Computed values

compound, symmetry, system, functional, remark, result
Al5Ta3, P4/mmm, "Ge_Al center (next to 6 Al and 6 Ta), 1 in 20", r²SCAN, doubtful: it includes the strain energy of another functional's geometry, energy of substitution 0.86 eV
nickel phosphorus trisulfide (NiPS3), C2/m, "neutral V_S center (site 2 of 2), 30-atom cell", r2SCAN+rVV10, -, M_tot per cell 0.000 Bohr magnetons; largest atomic spin magnetic moment 1.406 Bohr magnetons
SnSSe, P63mc, "two-dimensional crystal, 4 layers", r2SCAN+rVV10, -, theoretical minimum direct band gap 1.102 eV
SnHf2SiO8, I-4m2, -, GGA-PBE, -, D_calc 7.183 g/cm^3; ⟨d_NN⟩ 1.852 Å; lattice parameter along the a axis 6.747 Å; unit-cell parameter c 6.417 Å; mean bond length at the Si site for 4-fold coordination 1.659 Å; mean bond length at the Sn site for 4-fold coordination 1.932 Å
(11-20)-oriented GaBN2 surface, P3m1, 7.2 Å film, GGA-PBEsol, -, theoretical minimum direct band gap 2.106 eV
Sc2YF9, P-3m1, -, GGA-PBE, -, volume per atom 18.1 Å³/atom
Ga7As4Sb3, R3, -, r2SCAN+SOC, -, elastic constant C44 36.79 GPa; ν (Hill average) 0.232; Vickers hardness H_V from an empirical formula 6.216 GPa; polycrystalline longitudinal sound velocity 4.663 km/s; aggregate shear-wave velocity V_S 2.754 km/s; elastic-constant Debye temperature T_D 309.9 K
B2NP, R3m, -, r²SCAN, -, theoretical minimum direct band gap 1.623 eV